{"formula": "Li3RhH4", "sg": "Cmcm", "xc": "DFT-r2SCAN", "magnetic moment [μB per atom]": 0.0}
{"formula": "MgAl2Ge3", "sg": "I41/amd", "xc": "DFT-r2SCAN", "magnetic moment [μB per atom]": 0.0}
{"formula": "LiBaI3", "sg": "Cmcm", "xc": "r2SCAN+rVV10", "magnetic moment [μB per atom]": 0.0}
{"formula": "KBr2Cl", "sg": "P4/nmm", "xc": "DFT-r2SCAN", "magnetic moment [μB per atom]": 0.0}